First-principles data

SrAg2SnSi (space group I4mm) (lattice fixed to that of SrMg2SnSi) was studied in hybrid DFT (HSE06) (remark: doubtful), where its DOS within ~0.2 eV of EF equals 0.313 states/eV per atom.

Within PET-OMat-S (machine-learned potential), InGa3Al2N6 (space group P3m1) is found to have a frequency of the lowest Γ-point optical mode (negative values denote imaginary frequencies) of 69.56 cm^-1, an average lattice thermal conductivity at 300 K of 68.32 W m-1 K-1, a phonon thermal conductivity perpendicular to the c-axis at 300 K of 81.99 W m-1 K-1, a κph ∥ c at 300 K of 40.98 W m-1 K-1 and a mean κ_lat of the monoisotopic crystal at T = 300 K of 71.45 W m-1 K-1.

Within LAK, face-centered cubic silver (+1.5% isotropic strain within the (111) plane) is found to have a theoretical energy gap of 0.00 eV. When unstrained Ag (Fm-3m) is measured, the band gap is 0 eV (a metal, no gap).

Within PET-OMAD-S (machine-learned potential), Ni3N (space group P6322) (+2.4% biaxial strain in the (10-10) plane) is found to have a frequency of the lowest Γ-point optical mode (negative values denote imaginary frequencies) of 142.2 cm^-1.

Within mTASK, Ag2SiTe3 (space group Cmc2_1) is found to have a theoretical energy gap of 1.32 eV.

Within DFT (r2SCAN), AuAlF6 (space group R-3) is found to have a ρ of 5.809 g/cm^3, an average nearest-neighbour interatomic distance of 1.849 Å, a cell length a of 4.947 Å, a unit-cell edge length c of 13.68 Å and an average nearest-neighbor distance at the 6-coordinate Au site of 2.121 Å.

Al2NP (space group Pmn2_1) (+3% isotropic strain within the (001) plane) was studied in rMS-RPBEl, where its mean atomic volume equals 15.6 A^3/atom.

In2Sb2S3Se3 (space group R3m) (-1% isotropic strain within the (0001) plane) was studied in r2SCAN+D3(BJ), where its mean atomic volume equals 24.6 A^3/atom.

Hf2ZrVN4 (space group P-6m2) was studied in DFT-PBEsol, where its elastic stiffness c33 equals 543.2 GPa, its elastic stiffness c44 equals 102.3 GPa, its Hill-averaged Poisson ratio equals 0.285, its polycrystalline longitudinal sound velocity equals 6.588 km/s, its polycrystalline transverse sound velocity equals 3.614 km/s and its Debye temperature from elastic constants equals 543.0 K.

Within DFT (r2SCAN), HfTiZnIn (space group P4mm) (+2.4% isotropic strain within the (001) plane) is found to have a strain perpendicular to the (001) plane of -3.644 %.

Y2Ni2Ga (space group Immm) (+0.75% isotropic strain within the (001) plane) was studied in r2SCAN+rVV10, where its DOS within ~0.2 eV of EF equals 0.614 states/eV per atom, its strain-induced change in total energy equals 1.019 meV per atom and its average in-plane normal stress (+ tensile, − compressive) equals 1.171 GPa.

ScAgSSe (space group R3m) was studied in DFT (r2SCAN), where its electron effective mass m* equals 0.72 m0.

Ga7Sb5As2 (space group R3m) was studied in PET-OMAD-S+D3(BJ) (machine-learned potential), where its frequency of the lowest Γ-point optical mode (negative values denote imaginary frequencies) equals 24.93 cm^-1.

In3Ga2Al2As7 (space group I-4m2) was studied in DFT-PBEsol, where its frequency of the lowest Γ-point optical mode (negative values denote imaginary frequencies) equals 38.23 cm^-1, its average lattice thermal conductivity at 300 K equals 12.67 W m-1 K-1, its phonon thermal conductivity perpendicular to the c-axis at 300 K equals 15.17 W m-1 K-1 and its mean κ_lat of the monoisotopic crystal at T = 300 K equals 12.72 W m-1 K-1.

Cd2Pb2BiAs3 (space group C2) (lattice fixed to that of Cd2Sn2BiAs3) was studied in DFT-PBEsol, where its DOS within ~0.2 eV of EF equals 0.106 states/eV per atom.

Mo3Ag (space group P2/m) was studied in DFT (r2SCAN) (remark: without LO-TO splitting), where its highest optical phonon frequency at Γ equals 237 cm^-1.